bare TaN(100) (cubic, distorted), pentakis(dimethylamido)tantalum adsorbed on a full inhibitor layer of acetic acid (bound by AcOH → C2H3O2* + ½ H2; 5.2 per nm²), 1.54 nm² cell, gas at 10 Pa by transition-state theory on r²SCAN+rVV10 (remark: not checked against measurements; its electronic state is in doubt; the ideal slab's distortion is peculiar to this cell; with estimated vibrations) => log10 of the equilibrium fractional coverage by the intact molecule at 250 °C, ignoring reactions -10.9
clean (0001) surface of ruthenium, reaction C7H18NSi* + H2 → SiMe3(NEt2) + H* at a full inhibitor layer of (diethylamino)trimethylsilane (bound by SiMe3(NEt2) → SiC7H18N* + ½ H2; 1.9 per nm²), 1.57 nm² cell, gas at 10 Pa by transition-state theory on rev-vdW-DF2//r²SCAN+rVV10 (remark: r2SCAN+rVV10 missed its lab check on layers' densities and losses; includes a rearrangement of the surface; other bonds change too; the adsorbed molecule has a nearly broken bond; the loss may only thin the layer; the saddle covers only part of the step) => log10 of net reaction events per site per second at 150 °C, disregarding competing reactions 2.3, log10 of net reaction events per site per second at 250 °C, disregarding competing reactions 2.6, log10 of net reaction events per site per second at 350 °C, disregarding competing reactions 2.7, log10 of net reaction events per site per second at 450 °C, disregarding competing reactions 2.8
methylated amorphous SiO2 as a model for SiOCH, with 2.8 Si–CH3 nm⁻² and 1.4 OH nm⁻², reaction Ru(acac)2(CO)2 → Ru(acac)2(CO)* + CO (Ru(acac)2(CO)2 = bis(acetylacetonato)dicarbonylruthenium) at a full inhibitor layer of acetic acid (bound by AcOH + OH* → C2H3O2* + H2O; 0.7 per nm²), 1.45 nm² cell by rev-vdW-DF2//r²SCAN+rVV10 (remark: not checked against measurements; one patch of a glass that a learned potential made; the slab may have a lower form) => ETS relative to the separated reactants 1.40 eV, ETS(inhibited) − ETS(uninhibited), each at its best site 0.49 eV, reaction energy with the products still adsorbed, referenced to the separated reactants 1.04 eV, energy of the separated products relative to the separated reactants 1.33 eV
bare (100) face of TiN, reaction ZnEt2 → ZnEt* + Et* (ZnEt2 = diethylzinc) at a full inhibitor layer of aniline (bound by aniline → C6H6N* + ½ H2; 4.5 per nm²), 1.78 nm² cell by r²SCAN+rVV10 => Bader charge on the reacting Zn atom in the transition state 0.95 e, Bader charge on the reacting C atom in the transition state -0.42 e
hydroxylated m-ZrO2(-111) surface (4.5 bridging OH/nm²), reaction MoCl5 → MoCl4* + Cl* at a full inhibitor layer of butanal (bound by butanal + H* → C4H9O*; 3.0 per nm²), less one molecule per cell,, 1.33 nm² cell, gas at 10 Pa by transition-state theory on r²SCAN+rVV10 (remark: not checked against measurements; an unconfirmed saddle; in the adsorbed product the ligand only bridges to the surface; other bonds change too; the true top may be higher; with estimated vibrations) => log10 of net reaction events per site per second at 250 °C, disregarding competing reactions 4.1, log10 of net reaction events per site per second at 400 °C, disregarding competing reactions 4.1, log10 of net reaction events per site per second at 550 °C, disregarding competing reactions 4.0
hydroxylated wz-ZnO(0001) slab with a bridging OH surface density of 5.6 nm⁻², HfCl4 adsorbed on a full inhibitor layer of butanethiol (bound by BuSH + OH* → C4H9S* + H2O; 5.5 per nm²), less one molecule per cell,, 1.44 nm² cell by transition-state theory on r²SCAN+rVV10 (remark: not checked against measurements; the polar slab has an unscreened field; with estimated vibrations) => Arrhenius activation energy Ea,des for desorption of the intact molecule, T = 250 °C 0.82 eV, log10 of the prefactor of molecular desorption in s⁻¹ at 250 °C 17.9, log10 of the first-order rate constant for molecular desorption in s⁻¹ at 150 °C 8.2, log10 of the first-order rate constant for molecular desorption in s⁻¹ at 250 °C 10.0, log10 of the first-order rate constant for molecular desorption in s⁻¹ at 350 °C 11.3
clean (110) surface of molybdenum, reaction CoCp2 → C10H9Co* + H* (by C-H scission; CoCp2 = bis(cyclopentadienyl)cobalt), 1.12 nm² cell, gas at 10 Pa by transition-state theory on r²SCAN+rVV10 (remark: this method missed its lab check on sticking probabilities; crowded by its periodic images; the adsorbed molecule has a nearly broken bond) => log10 of net reaction events per site per second at 150 °C, disregarding competing reactions 4.3, log10 of net reaction events per site per second at 250 °C, disregarding competing reactions 4.2, log10 of net reaction events per site per second at 350 °C, disregarding competing reactions 4.2, log10 of net reaction events per site per second at 450 °C, disregarding competing reactions 4.2
amorphous MoO3 with 4.1 OH per nm² (a model of molybdenum's native oxide), MoCl5 adsorbed on a full inhibitor layer of bis(dimethylamino)dimethylsilane (bound by SiMe2(NMe2)2 + H* → SiC4H12N* + C2H7N; 2.0 per nm²), 1.46 nm² cell by transition-state theory on optB88-vdW//r²SCAN+rVV10 (remark: not checked against measurements; a structure isn't fully relaxed; one patch of a glass that a learned potential made; with estimated vibrations) => Arrhenius activation energy Ea,des for desorption of the intact molecule, T = 400 °C 0.84 eV, log10 of the first-order rate constant for molecular desorption in s⁻¹ at 250 °C 10.2, log10 of the first-order rate constant for molecular desorption in s⁻¹ at 400 °C 12.0, log10 of the first-order rate constant for molecular desorption in s⁻¹ at 550 °C 13.2
clean (110) surface of tungsten, reaction C8H10N* + H2 → PhNMe2 + H* at a full inhibitor layer of N,N-dimethylaniline (bound by PhNMe2 → C8H10N* + ½ H2; 2.0 per nm²), 1.48 nm² cell, gas at 10 Pa by transition-state theory on r²SCAN+rVV10 (remark: this method missed its lab check on layers' densities and losses) => Arrhenius activation energy at 250 °C, relative to the adsorbed state 0.30 eV, log10 of the pre-exponential factor for the reaction from the adsorbed state in s⁻¹ at 250 °C 9.9, base-10 logarithm of the unimolecular rate constant from the adsorbed state in s⁻¹ at 250 °C 7.0, log10 of the reaction probability per impingement at T = 250 °C -17.3
amorphous HfO2 with 6.7 OH/nm², tetraisopropoxohafnium adsorbed on a full inhibitor layer of (dimethylamino)trimethylsilane (bound by SiMe3(NMe2) + H* → SiC3H9* + C2H7N; 2.5 per nm²), less one molecule per cell,, 1.19 nm² cell, gas at 10 Pa by transition-state theory on HSE06-D3(BJ)//r²SCAN+rVV10 (remark: not checked against measurements; one patch of a glass that a learned potential made; with estimated vibrations) => log10 of the equilibrium fractional coverage by the intact molecule at 250 °C, ignoring reactions -3.3
OH-terminated wz-CoO(0001), 5.7 bridge-bonded OH per nm², a model for cobalt's native oxide, reaction Mo(cht)(CO)3 → C10H7MoO3* + H* (by C-H scission, and then H2O leaves to the gas, taking the surface's OH with it; Mo(cht)(CO)3 = tricarbonyl(cycloheptatriene)molybdenum), 1.40 nm² cell, gas at 10 Pa by transition-state theory on optB88-vdW//r²SCAN+rVV10 (remark: r2SCAN+rVV10 missed its lab check on sticking probabilities; a lower path may exist; includes a rearrangement of the surface; the adsorbed molecule has a nearly broken bond; this method nearly closes the oxide's gap) => Arrhenius activation energy at 250 °C, relative to the adsorbed state 1.50 eV, base-10 logarithm of the unimolecular rate constant from the adsorbed state in s⁻¹ at 250 °C -2.1
bare Ir(111), reaction Hf(NMe2)4 → C8H23HfN4* + H* (by C-H scission; Hf(NMe2)4 = tetrakis(dimethylamido)hafnium) at a full inhibitor layer of aniline (bound by aniline → aniline*; 1.3 per nm²), less one molecule per cell,, 1.59 nm² cell by rev-vdW-DF2//r²SCAN+rVV10 (remark: not checked against measurements) => ETS relative to the separated reactants -1.91 eV, Ea from the adsorbed state 0.55 eV, ETS(inhibited) − ETS(uninhibited), each at its best site 0.67 eV, reaction energy with the products still adsorbed, referenced to the separated reactants -2.79 eV